First-principles data

## tetragonal MgYLa₂ (P4mm, tetragonal)
r²SCAN results
electron count per formula unit in the interstitial region: 0.04

## orthorhombic Ga₂InAuBa (Imm2, orthorhombic)
r²SCAN results
average QTAIM atomic volume of Ba: 26.5 Å^3
average QTAIM atomic volume of Au: 28.4 Å^3
average QTAIM atomic volume of In: 23.4 Å^3
average QTAIM atomic volume of Ga: 21.6 Å^3

## monoclinic RhBa₄I₂Cl (P2/m, monoclinic)
r2SCAN+rVV10 results
average QTAIM atomic volume of Ba: 31.4 Å^3
average QTAIM atomic volume of Rh: 41.9 Å^3
average QTAIM atomic volume of I: 52.2 Å^3
average QTAIM atomic volume of Cl: 33.9 Å^3

## monoclinic HgPb₃I₆Br₂ (C2/m, monoclinic)
r2SCAN+rVV10 results
occupation n_6s per Pb atom: 2.0
Pb 6s-band center vs. VBM (occupied states): -6.88 eV
occupation n_6p per Pb atom: 1.5
occupation n_5d per Hg atom: 10
Hg 5d-band center vs. VBM (occupied states): -6.09 eV
occupation n_5p per I atom: 5.3

## tetragonal Rh₄CrTi₅ (P4/mmm, tetragonal)
r2SCAN with spin–orbit coupling results
anisotropy constant K: -0.051 MJ/m³
E_MCA: -0.047 meV per magnetic atom

## triclinic C₉H₁₄GdN₃O₁₀ (P1̄, triclinic)
r2SCAN+rVV10 shifted to the HSE06 gap results
absorption threshold for vertical transitions at α = 1 μm⁻¹: 6.37 eV
theoretical E_onset − Eg: 0.08 eV
absorption threshold for vertical transitions at α = 10 μm⁻¹: 6.78 eV
direct contribution to the absorption coefficient at 589 nm: 0.00 per μm
ideal solar cell efficiency for a 0.5 μm thick absorber with direct absorption only: 0.0 %

## monoclinic AuCuCs₄P₂ (C2/m, monoclinic)
r²SCAN results
r2SCAN Eg w/o SOC: 0.94 eV

## orthorhombic Ti₃CP (Cmcm, orthorhombic)
r²SCAN results
C11: 360 GPa
C12: 108 GPa
C13: 103 GPa
C22: 257 GPa
C23: 137 GPa
C33: 375 GPa